Computed values

monoclinic GdTiNbO6 in P21/c | r2SCAN+U | density 6.07 g/cm³ | energy above competing phases 11 meV/atom
chalcopyrite BeGeP2 | r2SCAN+rVV10 | volume 17.4 Å³ per atom
tetragonal MnFe3Se4 in I-42m | r2SCAN+rVV10 | density 4.93 g/cm³ | cohesive energy 4.04 eV/atom
monoclinic Lu2Hf4O11 in Cm | DD-r2SCANH with spin-orbit coupling | excess of the least direct gap over the band gap by DD-r2SCANH 0.27 eV
monoclinic ThO(TeO3) in P21/m | r2SCANh | net moment 0.00 μB per atom
Cr2VMoO8 in Imm2 | r2SCAN+U | largest atomic moment 2.39 μB | magnetisation 0.66 T | lead of parallel spins over the best other order 16 meV per magnetic atom
Li7N2Cl in Cmmm | r2SCANh | theoretical band gap 2.74 eV
rhombohedral Na3YI6 in R-3 | PBE | bulk modulus 9 GPa
trigonal Ca3Cu2Zn2P4 in P-3m1 | PBE | net moment 0.00 μB per atom
Lu2CdSe4 in Fd-3m | HSE06 | theoretical band gap 1.51 eV
monoclinic CoRuAs4 in C2/m | r2SCAN | ratio of the density of states at the Fermi level to its mean on the emptier side 0.13 | mean density of states on the emptier side 0.34 per eV per atom
monoclinic CdS2O7 in P21/c, start: r²SCAN | GW (G0W0 from r2SCAN) | theoretical band gap 7.92 eV
orthorhombic Mn3SeS2 in Imm2 | r2SCAN | volume 22.4 Å³ per atom
tetragonal Cu2Co9O11 in I-4m2 | r2SCAN+U | volume 11.7 Å³ per atom
tetragonal NaSr4As2Te in I4/mcm | PBE | volume 33.5 Å³ per atom
tetragonal Ag2BaGeS4 in I-42m | HSE06 | theoretical band gap 1.67 eV [observed: band gap 2.12 eV (tetragonal)]